Calculated properties

| Formula | System | Method | Remark | Initial-state O 1s core-level binding energy shift relative to the O average in the defect-free film [eV] | ΔEB(O 1s, initial state) with respect to the same site in the defect-free cell [eV] |
|---|---|---|---|---|---|
| In-Ga-Zn oxide (amorphous, 1:3:6 metal atomic ratio) | O atom (neighbours Ga at 1.80 Å (which has 3 O), Ga at 1.85 Å (3 O), Zn at 2.03 Å (4 O); 2.58 Å from the defect) at an O vacancy holding one H (charge -1; as H on metal; the missing O was bonded to 1 Ga and 3 Zn; nearest metals Ga at 1.8 Å, Zn at 1.9 Å, Zn at 2.2 Å, Zn at 2.6 Å and Zn at 3.3 Å) | r²SCAN | not checked against measurements; a learned potential made the glass; metals trap two of the electrons, and in HSE06 such forms are almost never as stable as charge +1; without the cell's charged background, about 0.2 eV higher per unit of positive charge; with the core hole its sign may differ | 0.15 | 0.34 |
| melt-quenched amorphous InGaZnO₄ (quench rate 270 K/ps) | O atom (of a hydroxyl; neighbours Zn at 1.95 Å (which has 4 O), Zn at 2.24 Å (5 O), In at 2.25 Å (6 O); H at 0.967 Å; 0.97 Å from the defect) at interstitial H (charge -1; as a hydroxyl; nearest metals Zn at 2.4 Å, Zn at 2.4 Å, In at 2.5 Å, Ga at 2.6 Å and In at 2.6 Å) | r²SCAN | not checked against measurements; a learned potential made the glass; metals trap two of the electrons, and in HSE06 such forms are almost never as stable as charge +1; without the cell's charged background, about 0.2 eV higher per unit of positive charge; with the core hole its sign may differ | 0.49 | 0.33 |
| amorphous oxide of In and Ga in the atomic ratio 1:5 | O atom (bonded to 3 Ga; 3.76 Å from the defect) at interstitial H (charge -1; as a hydroxyl; nearest metals Ga at 2.4 Å, Ga at 2.7 Å, In at 2.7 Å, Ga at 2.9 Å and Ga at 3.6 Å) | r²SCAN | not checked against measurements; a learned potential made the glass; metals trap two of the electrons, and in HSE06 such forms are almost never as stable as charge +1; includes a lasting rearrangement of the glass; without the cell's charged background, about 0.2 eV higher per unit of positive charge; with the core hole its sign may differ | 0.34 | 0.01 |
| In-Ga-Zn oxide (amorphous, 2:1:3 metal atomic ratio) | O atom (bonded to 2 In and 1 Zn; 2.36 Å from the defect) at interstitial H (charge +1; as a hydroxyl; nearest metals In at 2.3 Å, Zn at 2.5 Å, In at 2.6 Å, Zn at 3.0 Å and In at 3.1 Å) | r²SCAN | not checked against measurements; a learned potential made the glass; without the cell's charged background, about 0.2 eV higher per unit of positive charge; with the core hole its sign may differ | -0.66 | 0.02 |